Calculated properties

r²SCAN ΔSCF on r²SCAN+rVV10 geometries predicts that a Si atom (in C5H12CuSi; bonded to 4 C) of the adsorbed product of the step O-H* + Cu(hfac)(vtms) → O-Cu(vtms)* + Hhfac (vtms = vinyltrimethylsilane) on hydroxylated monoclinic HfO2(-111), with 2.3 terminal OH and 2.3 bridging OH per nm² (coverage 0.76 per nm²) (remark: not checked against measurements; the product may have lower forms) has a core-level Si 2p3/2 binding-energy shift (relative to Si bonded to 4 C in gaseous Cu(hfac)(vtms)) of -0.59 eV, an initial-state part of the Si 2p3/2 shift (relative to Si bonded to 4 C in gaseous Cu(hfac)(vtms)) of 0.26 eV and a final-state (screening) part of the Si 2p3/2 shift (relative to Si bonded to 4 C in gaseous Cu(hfac)(vtms)) of -0.85 eV.